Relaxed structures from a DFT study of Zn on In's site next to interstitial F in In2O3 (Ia-3)

They can include metastable forms and reference structures, such as a clean host or a free molecule. Learned potentials proposed many of the starting structures, and made any amorphous part.

A periodic cell (FIn63O96Zn, charge -1, net moment 1 μB), relaxed in HSE06:
161
Lattice="-10.1395 0 10.1395 -10.1395 0 -10.1395 0 -10.1395 -10.1395" pbc="T T T"
O -8.978 -9.06 -16.759
O -11.721 -8.94 -16.32
In -10.164 -7.614 -15.543
In -7.613 -9.809 -15.207
O -13.647 -8.943 -14.078
O -9.034 -8.575 -14.009
O -11.269 -6.634 -14.002
O -6.276 -9.026 -13.634
In -9.818 -10.134 -12.676
In -4.722 -10.128 -12.688
In -12.694 -7.591 -12.66
In -7.616 -7.602 -12.671
In -10.497 -5.063 -12.668
O -11.346 -9.011 -11.701
O -8.955 -6.178 -11.708
O -11.251 -3.493 -11.351
O -8.587 -8.935 -11.253
O -14.104 -8.565 -11.315
O -3.949 -8.555 -11.336
O -6.19 -6.638 -11.337
O -11.722 -6.253 -11.235
In -10.146 -7.592 -10.483
In -12.677 -9.79 -10.134
In -2.526 -9.812 -10.142
In -7.6 -5.415 -10.139
In -12.639 -4.675 -10.103
In -15.218 -7.607 -9.767
In -5.067 -7.609 -9.798
In -10.159 -2.536 -9.768
O -13.641 -2.895 -9.119
O -11.667 -1.173 -9.058
O -16.781 -9.005 -9.024
O -6.633 -8.935 -9.024
O -3.499 -6.262 -9.025
O -13.657 -6.163 -8.97
O -8.548 -3.878 -9.034
O -11.255 -8.567 -8.945
O -1.111 -8.554 -8.943
O -9.016 -6.645 -8.947
O -14.01 -8.994 -8.564
O -3.87 -9.022 -8.582
O -6.256 -6.189 -8.576
O -11.292 -3.968 -8.562
O -8.93 -1.121 -8.561
O -16.437 -6.366 -8.472
In -17.805 -7.679 -7.596
In -12.656 -7.589 -7.607
In -7.594 -7.612 -7.605
In -2.535 -7.607 -7.608
In -9.792 -5.07 -7.613
In -4.719 -5.074 -7.612
In -7.599 -2.545 -7.613
In -10.517 -0.03 -7.614
In -14.957 -5.193 -7.483
Zn -12.564 -2.531 -7.464
O -6.256 -3.966 -6.655
O -8.941 -9.029 -6.635
O -11.325 -6.197 -6.626
O -1.208 -6.179 -6.632
O -16.442 -3.987 -6.57
O -14.02 -1.112 -6.589
O -6.18 -8.584 -6.259
O -3.961 -6.638 -6.261
O -13.672 -3.917 -6.28
O -9.014 -3.508 -6.273
O -11.262 -1.566 -6.262
O -11.697 -8.952 -6.187
O -16.34 -8.604 -6.244
O -14.078 -6.707 -6.225
O -18.741 -6.286 -6.162
O -8.567 -6.271 -6.191
O -3.496 -3.876 -6.196
O -6.636 -1.205 -6.187
In -10.134 -7.608 -5.408
In -15.182 -2.548 -5.434
In -5.066 -2.538 -5.435
In -7.597 -9.805 -5.072
In -12.679 -5.4 -5.088
In -2.543 -5.414 -5.07
In -17.771 -4.735 -5.05
In -7.603 -4.727 -5.083
In -12.696 -0.355 -5.083
In -10.163 -2.54 -4.753
In -15.223 -7.627 -4.705
In -5.075 -7.608 -4.72
O -13.64 -8.948 -3.954
O -16.783 -6.271 -3.95
O -11.73 -3.873 -3.964
O -1.575 -3.874 -3.958
O -8.601 -1.19 -3.972
O -9.018 -8.575 -3.874
O -11.256 -6.63 -3.878
O -6.642 -6.265 -3.947
O -16.318 -3.503 -3.867
O -6.192 -3.495 -3.92
O -14.104 -1.581 -3.852
O -3.953 -1.571 -3.902
O -6.268 -9.02 -3.49
O -14.019 -6.182 -3.507
O -3.888 -6.173 -3.499
O -19.094 -3.953 -3.498
O -8.976 -3.956 -3.543
O -11.347 -1.113 -3.502
In -7.642 -2.521 -2.581
In -12.67 -7.598 -2.535
In -7.607 -7.594 -2.516
In -15.552 -5.067 -2.539
In -10.474 -5.073 -2.537
In -5.432 -5.049 -2.539
In -17.739 -2.537 -2.535
In -12.675 -2.532 -2.532
In -2.543 -2.532 -2.538
In -14.866 -0.003 -2.531
O -11.326 -9.012 -1.572
O -8.935 -6.178 -1.553
O -14.009 -3.957 -1.562
O -16.401 -1.122 -1.565
O -6.291 -1.09 -1.599
O -3.897 -3.942 -1.541
O -6.734 -3.869 -1.254
O -6.175 -6.618 -1.16
O -11.248 -3.501 -1.2
O -19.164 -1.578 -1.192
O -9.042 -1.546 -1.201
O -3.508 -1.152 -1.187
O -8.569 -8.95 -1.112
O -11.702 -6.256 -1.119
O -16.768 -3.881 -1.118
O -13.642 -1.189 -1.104
In -5.124 -2.496 -0.41
In -10.129 -7.592 -0.342
In -15.205 -2.542 -0.346
In -7.525 -5.381 0.047
In -12.666 -4.726 -0.002
In -17.751 -0.371 -0.001
In -7.616 -0.328 0.002
In -10.129 -2.536 0.34
F -5.476 -4.128 0.944
O -8.563 -3.876 1.12
O -11.704 -1.189 1.112
O -9.024 -6.624 1.198
O -14.08 -3.507 1.19
O -16.307 -1.591 1.196
O -6.197 -1.519 1.171
O -11.322 -3.953 1.56
O -8.949 -1.123 1.566
In -9.793 -5.078 2.54
In -7.573 -2.555 2.518
In -12.667 -2.537 2.527
In -15.557 -0.006 2.532
In -10.477 -0.004 2.536
In -5.381 -0.023 2.537
O -14.009 -1.112 3.484
O -9.037 -3.507 3.871
O -11.256 -1.569 3.871
O -6.645 -1.212 3.946
In -12.673 -0.346 5.064
In -10.14 -2.534 5.41
O -8.572 -1.196 6.187
O -11.329 -1.114 6.628
In -9.793 -0.002 7.611

A periodic cell (FIn63O96Zn, charge -2), relaxed in HSE06:
161
Lattice="-10.1395 0 10.1395 -10.1395 0 -10.1395 0 -10.1395 -10.1395" pbc="T T T"
O -8.961 -9.046 -16.766
O -11.712 -8.935 -16.321
In -10.151 -7.612 -15.55
In -7.605 -9.806 -15.207
O -13.64 -8.944 -14.089
O -9.03 -8.573 -14.01
O -11.263 -6.635 -14.008
O -6.266 -9.03 -13.629
In -9.812 -10.136 -12.68
In -12.688 -7.591 -12.662
In -7.605 -7.605 -12.674
In -10.494 -5.06 -12.668
O -11.341 -9.013 -11.703
O -8.946 -6.178 -11.711
O -11.247 -3.486 -11.355
O -8.581 -8.934 -11.256
O -14.101 -8.571 -11.324
O -3.949 -8.571 -11.33
O -6.183 -6.634 -11.337
O -11.71 -6.248 -11.247
In -10.146 -7.591 -10.483
In -12.677 -9.786 -10.134
In -2.524 -9.815 -10.13
In -7.598 -5.414 -10.14
In -12.635 -4.671 -10.087
In -15.215 -7.612 -9.763
In -5.067 -7.606 -9.797
In -10.158 -2.529 -9.764
O -16.784 -9.005 -9.019
O -6.642 -8.907 -9.03
O -9.017 -6.64 -8.951
O -3.503 -6.259 -9.026
O -13.641 -6.238 -9.025
O -8.53 -3.874 -9.037
O -11.668 -1.165 -9.036
O -11.256 -8.567 -8.943
O -1.108 -8.546 -8.942
O -13.876 -3.377 -8.937
O -14.008 -9.031 -8.565
O -3.871 -9.008 -8.575
O -6.257 -6.181 -8.576
O -11.256 -3.958 -8.578
O -8.924 -1.119 -8.561
O -16.367 -6.362 -8.465
In -14.86 -4.98 -7.662
In -5.391 -10.137 -7.587
In -17.761 -7.644 -7.588
In -12.684 -7.585 -7.6
In -7.601 -7.602 -7.607
In -2.531 -7.605 -7.608
In -9.79 -5.063 -7.612
In -4.72 -5.071 -7.613
Zn -12.651 -2.51 -7.602
In -7.594 -2.546 -7.617
In -10.509 -0.034 -7.603
O -6.255 -3.965 -6.66
O -8.946 -9.021 -6.635
O -11.322 -6.196 -6.632
O -1.206 -6.179 -6.632
O -14.024 -1.097 -6.61
O -16.411 -3.973 -6.542
O -6.188 -8.57 -6.257
O -14.088 -6.647 -6.26
O -3.959 -6.637 -6.262
O -9.008 -3.503 -6.276
O -11.274 -1.572 -6.276
O -11.704 -8.954 -6.188
O -16.327 -8.613 -6.238
O -18.737 -6.277 -6.166
O -8.567 -6.266 -6.191
O -13.652 -3.874 -6.192
O -3.499 -3.878 -6.19
O -6.634 -1.206 -6.19
In -10.143 -7.603 -5.412
In -15.178 -2.543 -5.427
In -5.065 -2.536 -5.433
In -7.602 -9.81 -5.076
In -12.696 -5.392 -5.097
In -2.54 -5.415 -5.068
In -17.749 -4.729 -5.063
In -7.605 -4.721 -5.083
In -12.69 -0.367 -5.104
In -10.173 -2.54 -4.766
In -15.205 -7.605 -4.734
In -5.071 -7.609 -4.72
O -16.78 -6.272 -3.953
O -6.642 -6.269 -3.958
O -1.575 -3.873 -3.96
O -8.594 -1.19 -3.975
O -13.646 -8.952 -3.948
O -9.021 -8.575 -3.878
O -11.264 -6.633 -3.881
O -11.72 -3.879 -3.947
O -6.191 -3.494 -3.94
O -14.102 -1.568 -3.852
O -3.952 -1.569 -3.887
O -16.319 -3.493 -3.847
O -6.268 -9.024 -3.496
O -14.02 -6.189 -3.497
O -3.886 -6.178 -3.504
O -19.091 -3.955 -3.505
O -8.976 -3.951 -3.549
O -11.344 -1.11 -3.506
In -7.625 -2.517 -2.579
In -12.675 -7.603 -2.535
In -7.606 -7.595 -2.518
In -15.552 -5.065 -2.543
In -10.478 -5.07 -2.542
In -5.435 -5.054 -2.549
In -17.743 -2.537 -2.533
In -12.675 -2.531 -2.539
In -2.553 -2.537 -2.523
In -14.862 0 -2.535
In -4.729 -0.014 -2.519
O -11.328 -9.015 -1.568
O -8.95 -6.189 -1.563
O -14.012 -3.954 -1.565
O -3.904 -3.952 -1.554
O -16.401 -1.116 -1.566
O -6.267 -1.135 -1.561
O -6.744 -3.907 -1.308
O -6.184 -6.634 -1.164
O -11.259 -3.497 -1.198
O -19.163 -1.576 -1.189
O -9.042 -1.541 -1.207
O -8.572 -8.952 -1.115
O -11.709 -6.257 -1.118
O -16.769 -3.879 -1.116
O -13.638 -1.191 -1.105
O -3.507 -1.186 -1.129
In -15.207 -2.538 -0.351
In -10.128 -7.591 -0.339
In -5.075 -2.58 -0.276
In -7.546 -5.376 0.045
In -12.674 -4.723 -0.003
In -17.751 -0.365 0.002
In -7.6 -0.328 -0.003
In -10.15 -2.522 0.336
F -6.127 -4 1.053
O -8.679 -3.877 1.097
O -11.707 -1.187 1.117
O -9.005 -6.627 1.199
O -14.097 -3.501 1.191
O -16.306 -1.588 1.192
O -6.173 -1.454 1.188
O -11.37 -3.958 1.573
O -8.937 -1.12 1.56
In -9.809 -5.069 2.535
In -7.541 -2.593 2.475
In -12.675 -2.535 2.531
In -15.558 -0.011 2.531
In -10.472 -0.003 2.533
O -14.01 -1.117 3.497
O -9.026 -3.507 3.863
O -11.255 -1.567 3.873
O -6.653 -1.21 3.946
In -12.672 -0.344 5.074
In -10.136 -2.539 5.404
O -8.579 -1.195 6.191
O -11.332 -1.119 6.634
In -9.797 -0.002 7.611

A periodic cell (FIn63O96Zn, charge -1, net moment 1 μB), relaxed in DD-r2SCAN (23.2% exact exchange):
161
Lattice="-10.079 0 10.079 -10.079 0 -10.079 0 -10.079 -10.079" pbc="T T T"
O -8.924 -9.007 -16.656
O -11.652 -8.881 -16.218
In -10.104 -7.567 -15.448
In -7.567 -9.748 -15.115
O -13.564 -8.886 -13.996
O -8.982 -8.52 -13.921
O -11.198 -6.592 -13.915
O -6.24 -8.972 -13.551
In -9.76 -10.07 -12.599
In -4.694 -10.066 -12.61
In -7.57 -7.555 -12.594
In -12.618 -7.543 -12.583
In -10.434 -5.03 -12.591
O -11.28 -8.958 -11.63
O -8.899 -6.136 -11.637
O -3.927 -8.503 -11.27
O -6.15 -6.596 -11.27
O -11.183 -3.469 -11.281
O -8.536 -8.877 -11.181
O -14.022 -8.513 -11.249
O -11.652 -6.216 -11.163
In -10.085 -7.544 -10.418
In -2.511 -9.754 -10.078
In -12.601 -9.731 -10.072
In -7.555 -5.38 -10.077
In -12.565 -4.647 -10.042
In -15.127 -7.561 -9.708
In -5.036 -7.561 -9.739
In -10.099 -2.516 -9.707
O -13.576 -2.882 -9.056
O -16.68 -8.948 -8.973
O -6.593 -8.878 -8.972
O -3.478 -6.224 -8.974
O -8.5 -3.849 -8.983
O -11.599 -1.167 -8.998
O -11.184 -8.514 -8.888
O -1.101 -8.499 -8.886
O -8.965 -6.603 -8.89
O -13.577 -6.126 -8.919
O -3.845 -8.967 -8.529
O -13.923 -8.942 -8.511
O -6.221 -6.147 -8.524
O -11.232 -3.941 -8.507
O -8.873 -1.107 -8.508
O -16.339 -6.328 -8.417
In -7.548 -7.565 -7.558
In -2.519 -7.559 -7.562
In -12.579 -7.542 -7.561
In -9.735 -5.036 -7.566
In -4.691 -5.041 -7.566
In -7.554 -2.526 -7.566
In -10.454 -0.027 -7.567
In -17.7 -7.634 -7.55
In -14.868 -5.158 -7.442
Zn -12.484 -2.512 -7.419
O -8.884 -8.976 -6.594
O -11.258 -6.155 -6.587
O -1.202 -6.137 -6.591
O -6.221 -3.943 -6.615
O -13.93 -1.103 -6.555
O -16.344 -3.963 -6.533
O -16.239 -8.55 -6.208
O -6.138 -8.532 -6.224
O -13.994 -6.664 -6.19
O -3.94 -6.596 -6.225
O -13.586 -3.889 -6.245
O -3.474 -3.848 -6.155
O -8.963 -3.485 -6.237
O -11.189 -1.554 -6.224
O -11.626 -8.894 -6.146
O -18.628 -6.249 -6.121
O -8.514 -6.233 -6.15
O -6.596 -1.198 -6.145
In -10.071 -7.56 -5.374
In -15.088 -2.532 -5.403
In -5.035 -2.52 -5.402
In -12.602 -5.365 -5.058
In -7.557 -4.698 -5.052
In -12.618 -0.35 -5.052
In -7.549 -9.745 -5.04
In -2.527 -5.378 -5.038
In -17.664 -4.705 -5.02
In -15.131 -7.578 -4.677
In -5.043 -7.561 -4.692
In -10.103 -2.523 -4.724
O -8.552 -1.182 -3.951
O -13.558 -8.891 -3.932
O -11.184 -6.588 -3.852
O -16.682 -6.233 -3.929
O -6.602 -6.228 -3.926
O -11.661 -3.846 -3.941
O -1.566 -3.846 -3.935
O -6.152 -3.471 -3.894
O -3.932 -1.559 -3.874
O -8.965 -8.521 -3.846
O -16.217 -3.479 -3.843
O -14.022 -1.57 -3.828
O -6.231 -8.967 -3.468
O -13.931 -6.141 -3.485
O -3.862 -6.132 -3.478
O -18.978 -3.93 -3.475
O -8.92 -3.933 -3.522
O -11.282 -1.101 -3.478
In -7.597 -2.502 -2.568
In -12.593 -7.551 -2.519
In -7.56 -7.546 -2.499
In -15.457 -5.035 -2.523
In -10.409 -5.041 -2.52
In -5.399 -5.017 -2.524
In -17.633 -2.52 -2.52
In -12.599 -2.516 -2.516
In -2.529 -2.514 -2.52
In -14.777 -0.001 -2.515
O -11.26 -8.96 -1.56
O -13.923 -3.935 -1.552
O -16.304 -1.111 -1.556
O -6.258 -1.078 -1.591
O -8.876 -6.134 -1.539
O -3.873 -3.922 -1.529
O -6.132 -6.576 -1.154
O -6.697 -3.841 -1.247
O -11.177 -3.478 -1.194
O -19.053 -1.568 -1.186
O -8.991 -1.534 -1.195
O -3.49 -1.149 -1.171
O -8.516 -8.892 -1.1
O -11.631 -6.22 -1.109
O -16.668 -3.854 -1.108
O -13.56 -1.183 -1.094
In -5.1 -2.483 -0.409
In -10.067 -7.545 -0.337
In -15.113 -2.525 -0.342
In -12.589 -4.697 -0.001
In -17.645 -0.367 0
In -7.571 -0.323 0.002
In -7.473 -5.345 0.053
In -10.067 -2.52 0.339
F -5.46 -4.108 0.932
O -8.51 -3.849 1.112
O -11.633 -1.183 1.104
O -8.97 -6.582 1.194
O -13.998 -3.483 1.186
O -16.206 -1.58 1.192
O -6.157 -1.511 1.166
O -11.256 -3.931 1.552
O -8.892 -1.112 1.558
In -9.733 -5.046 2.526
In -12.59 -2.52 2.513
In -7.526 -2.538 2.504
In -15.462 -0.004 2.518
In -10.413 -0.002 2.522
In -5.346 -0.022 2.521
O -13.922 -1.1 3.464
O -8.984 -3.483 3.847
O -11.185 -1.558 3.848
O -6.602 -1.205 3.926
In -12.597 -0.341 5.035
In -10.079 -2.516 5.379
O -8.52 -1.188 6.148
O -11.264 -1.103 6.591
In -9.735 0 7.568

A periodic cell (FIn63O96Zn, charge -2), relaxed in DD-r2SCAN (23.2% exact exchange):
161
Lattice="-10.079 0 10.079 -10.079 0 -10.079 0 -10.079 -10.079" pbc="T T T"
O -8.907 -8.995 -16.664
O -11.644 -8.879 -16.218
In -10.092 -7.567 -15.455
In -7.56 -9.747 -15.114
O -13.558 -8.889 -14.006
O -8.978 -8.521 -13.923
O -11.193 -6.595 -13.921
O -6.231 -8.978 -13.547
In -9.754 -10.075 -12.603
In -7.559 -7.559 -12.597
In -12.613 -7.545 -12.584
In -10.431 -5.029 -12.59
O -11.276 -8.961 -11.631
O -8.89 -6.138 -11.64
O -14.019 -8.52 -11.256
O -3.929 -8.519 -11.264
O -6.144 -6.594 -11.27
O -11.177 -3.464 -11.287
O -8.531 -8.878 -11.185
O -11.641 -6.211 -11.175
In -10.086 -7.544 -10.418
In -2.513 -9.759 -10.067
In -12.601 -9.729 -10.071
In -7.553 -5.38 -10.078
In -12.561 -4.642 -10.025
In -15.123 -7.567 -9.704
In -5.037 -7.56 -9.738
In -10.099 -2.514 -9.703
O -16.683 -8.947 -8.967
O -6.604 -8.851 -8.978
O -13.559 -6.203 -8.975
O -3.482 -6.223 -8.974
O -8.482 -3.847 -8.983
O -11.603 -1.162 -8.981
O -11.185 -8.516 -8.885
O -1.099 -8.497 -8.884
O -8.966 -6.599 -8.893
O -13.799 -3.355 -8.88
O -13.922 -8.979 -8.511
O -3.847 -8.956 -8.523
O -6.222 -6.14 -8.523
O -11.194 -3.935 -8.521
O -8.87 -1.107 -8.507
O -16.272 -6.319 -8.414
In -7.556 -7.557 -7.559
In -2.517 -7.56 -7.561
In -12.608 -7.539 -7.554
In -9.733 -5.032 -7.563
In -4.693 -5.041 -7.565
In -14.771 -4.948 -7.617
Zn -12.575 -2.496 -7.554
In -7.55 -2.529 -7.568
In -10.448 -0.034 -7.555
In -5.359 -10.077 -7.542
In -17.656 -7.599 -7.54
O -8.89 -8.97 -6.594
O -11.256 -6.157 -6.591
O -1.201 -6.139 -6.591
O -6.22 -3.943 -6.618
O -13.937 -1.088 -6.573
O -16.311 -3.955 -6.5
O -16.227 -8.56 -6.202
O -6.149 -8.52 -6.221
O -14.008 -6.602 -6.227
O -3.938 -6.598 -6.226
O -13.564 -3.845 -6.154
O -8.956 -3.482 -6.237
O -11.204 -1.564 -6.239
O -11.634 -8.897 -6.148
O -18.625 -6.241 -6.124
O -8.516 -6.23 -6.148
O -3.478 -3.852 -6.149
O -6.595 -1.2 -6.147
In -10.082 -7.558 -5.377
In -15.087 -2.527 -5.394
In -5.034 -2.52 -5.398
In -12.618 -5.358 -5.066
In -12.615 -0.365 -5.071
In -7.556 -9.754 -5.045
In -2.525 -5.381 -5.036
In -17.643 -4.701 -5.031
In -7.559 -4.694 -5.05
In -15.114 -7.557 -4.707
In -5.041 -7.565 -4.691
In -10.112 -2.525 -4.735
O -8.545 -1.185 -3.953
O -13.565 -8.896 -3.927
O -11.193 -6.594 -3.853
O -16.68 -6.236 -3.93
O -6.602 -6.234 -3.935
O -11.649 -3.854 -3.922
O -1.566 -3.847 -3.938
O -6.151 -3.473 -3.911
O -3.931 -1.559 -3.86
O -8.969 -8.524 -3.85
O -16.218 -3.47 -3.821
O -14.021 -1.559 -3.826
O -6.233 -8.974 -3.474
O -13.933 -6.148 -3.476
O -3.86 -6.139 -3.482
O -18.975 -3.934 -3.482
O -8.919 -3.93 -3.524
O -11.28 -1.101 -3.483
In -7.579 -2.501 -2.562
In -12.599 -7.558 -2.519
In -7.56 -7.55 -2.501
In -15.459 -5.035 -2.527
In -10.413 -5.04 -2.522
In -5.401 -5.024 -2.532
In -17.637 -2.522 -2.516
In -12.6 -2.517 -2.522
In -2.537 -2.521 -2.506
In -14.774 0 -2.518
In -4.703 -0.013 -2.504
O -11.264 -8.966 -1.556
O -13.927 -3.934 -1.553
O -16.305 -1.106 -1.554
O -6.234 -1.124 -1.553
O -8.892 -6.147 -1.549
O -3.877 -3.934 -1.544
O -6.7 -3.879 -1.292
O -6.142 -6.593 -1.159
O -11.19 -3.477 -1.19
O -19.052 -1.567 -1.182
O -8.992 -1.532 -1.2
O -8.52 -8.896 -1.103
O -11.638 -6.223 -1.106
O -16.669 -3.853 -1.105
O -13.557 -1.186 -1.093
O -3.49 -1.182 -1.118
In -10.068 -7.547 -0.334
In -5.049 -2.567 -0.274
In -15.117 -2.523 -0.346
In -7.498 -5.343 0.05
In -12.598 -4.696 -0.001
In -17.645 -0.362 0.004
In -7.556 -0.325 -0.002
In -10.09 -2.507 0.335
F -6.097 -3.969 1.057
O -8.628 -3.855 1.087
O -11.638 -1.181 1.109
O -8.954 -6.59 1.197
O -14.016 -3.48 1.188
O -16.207 -1.578 1.19
O -6.133 -1.444 1.181
O -11.305 -3.938 1.567
O -8.88 -1.113 1.554
In -9.751 -5.039 2.521
In -7.491 -2.583 2.456
In -12.6 -2.519 2.518
In -15.464 -0.01 2.518
In -10.408 -0.003 2.519
O -13.924 -1.106 3.477
O -8.971 -3.485 3.837
O -11.185 -1.558 3.849
O -6.613 -1.207 3.924
In -12.596 -0.341 5.044
In -10.074 -2.524 5.372
O -8.527 -1.19 6.154
O -11.267 -1.109 6.596
In -9.74 -0.002 7.568

A periodic cell (FIn63O96Zn, charge -1, net moment 1 μB), relaxed in r2SCAN:
161
Lattice="-10.1569 0 10.1569 -10.1569 0 -10.1569 0 -10.1569 -10.1569" pbc="T T T"
O -8.993 -9.076 -16.784
O -11.742 -8.955 -16.344
In -10.179 -7.624 -15.567
In -7.623 -9.824 -15.23
O -13.668 -8.955 -14.103
O -9.049 -8.585 -14.03
O -11.287 -6.644 -14.024
O -6.286 -9.039 -13.654
In -9.835 -10.148 -12.697
In -4.73 -10.144 -12.708
In -12.716 -7.599 -12.678
In -7.627 -7.612 -12.692
In -10.515 -5.069 -12.688
O -11.366 -9.024 -11.722
O -8.968 -6.184 -11.728
O -3.956 -8.568 -11.355
O -6.198 -6.647 -11.356
O -11.27 -3.492 -11.369
O -8.6 -8.946 -11.269
O -14.129 -8.577 -11.334
O -11.744 -6.258 -11.251
In -10.164 -7.601 -10.499
In -2.536 -9.826 -10.158
In -7.612 -5.422 -10.156
In -12.698 -9.805 -10.15
In -12.664 -4.676 -10.116
In -15.244 -7.619 -9.78
In -5.075 -7.618 -9.814
In -10.176 -2.54 -9.785
O -8.563 -3.881 -9.051
O -13.706 -2.987 -9.085
O -11.722 -1.195 -9.051
O -16.813 -9.019 -9.04
O -6.644 -8.948 -9.039
O -11.272 -8.578 -8.958
O -1.107 -8.583 -8.956
O -9.032 -6.654 -8.96
O -3.5 -6.272 -9.041
O -13.679 -6.178 -8.99
O -14.032 -9.014 -8.574
O -3.875 -9.034 -8.594
O -6.267 -6.196 -8.589
O -11.313 -3.959 -8.568
O -8.959 -1.118 -8.577
O -16.456 -6.379 -8.471
In -17.833 -7.691 -7.605
In -12.679 -7.6 -7.618
In -7.607 -7.622 -7.616
In -2.538 -7.62 -7.619
In -9.809 -5.074 -7.623
In -4.725 -5.08 -7.625
In -7.615 -2.546 -7.625
In -10.537 -0.031 -7.614
In -14.961 -5.173 -7.514
Zn -12.595 -2.512 -7.513
O -6.267 -3.972 -6.669
O -8.954 -9.042 -6.646
O -11.343 -6.202 -6.64
O -1.208 -6.19 -6.645
O -16.462 -3.989 -6.59
O -14.034 -1.115 -6.618
O -16.364 -8.618 -6.254
O -6.188 -8.593 -6.269
O -3.967 -6.649 -6.272
O -13.68 -3.911 -6.283
O -9.03 -3.507 -6.285
O -11.293 -1.58 -6.28
O -11.718 -8.963 -6.196
O -14.101 -6.709 -6.24
O -18.769 -6.295 -6.17
O -8.579 -6.278 -6.199
O -3.499 -3.88 -6.205
O -6.65 -1.206 -6.198
In -10.15 -7.617 -5.417
In -15.201 -2.552 -5.446
In -5.073 -2.54 -5.446
In -7.607 -9.818 -5.078
In -12.7 -5.404 -5.096
In -2.546 -5.422 -5.077
In -17.796 -4.739 -5.062
In -7.615 -4.731 -5.091
In -12.72 -0.356 -5.092
In -10.185 -2.544 -4.762
In -15.246 -7.633 -4.717
In -5.082 -7.617 -4.726
O -13.661 -8.96 -3.962
O -16.811 -6.279 -3.958
O -6.654 -6.273 -3.954
O -11.75 -3.878 -3.964
O -1.578 -3.877 -3.966
O -8.618 -1.19 -3.981
O -9.033 -8.584 -3.877
O -11.273 -6.64 -3.883
O -16.344 -3.504 -3.875
O -6.2 -3.494 -3.929
O -14.129 -1.581 -3.86
O -3.961 -1.571 -3.906
O -6.279 -9.033 -3.492
O -14.041 -6.19 -3.509
O -3.893 -6.178 -3.503
O -19.125 -3.958 -3.502
O -8.989 -3.961 -3.55
O -11.367 -1.11 -3.509
In -7.652 -2.518 -2.588
In -9.81 -10.155 -2.533
In -12.69 -7.609 -2.539
In -7.618 -7.601 -2.517
In -15.577 -5.073 -2.544
In -10.487 -5.079 -2.538
In -5.442 -5.052 -2.543
In -17.769 -2.539 -2.541
In -12.696 -2.534 -2.535
In -2.548 -2.535 -2.542
In -14.891 0.001 -2.534
O -11.347 -9.03 -1.57
O -14.032 -3.963 -1.565
O -16.43 -1.12 -1.569
O -6.298 -1.09 -1.598
O -8.945 -6.182 -1.55
O -3.903 -3.947 -1.546
O -6.751 -3.87 -1.264
O -6.18 -6.627 -1.161
O -11.265 -3.503 -1.2
O -19.201 -1.58 -1.193
O -9.058 -1.546 -1.204
O -3.512 -1.156 -1.18
O -8.582 -8.962 -1.112
O -11.721 -6.269 -1.117
O -16.799 -3.884 -1.119
O -13.664 -1.19 -1.104
In -5.117 -2.501 -0.396
In -10.143 -7.604 -0.339
In -15.232 -2.545 -0.346
In -12.685 -4.732 -0.001
In -17.783 -0.369 -0.001
In -7.625 -0.327 0.001
In -7.526 -5.384 0.055
In -10.144 -2.539 0.342
F -5.553 -4.158 0.918
O -8.577 -3.88 1.123
O -11.722 -1.19 1.113
O -9.037 -6.636 1.203
O -14.105 -3.508 1.193
O -16.341 -1.594 1.198
O -6.2 -1.522 1.177
O -11.342 -3.96 1.567
O -8.958 -1.121 1.571
In -9.807 -5.085 2.546
In -7.582 -2.556 2.523
In -12.686 -2.539 2.532
In -15.584 -0.005 2.537
In -10.493 -0.001 2.541
In -5.39 -0.019 2.544
O -14.032 -1.112 3.489
O -9.048 -3.508 3.878
O -11.273 -1.571 3.878
O -6.652 -1.21 3.957
In -12.694 -0.343 5.073
In -10.156 -2.536 5.42
O -8.584 -1.195 6.198
O -11.349 -1.113 6.643
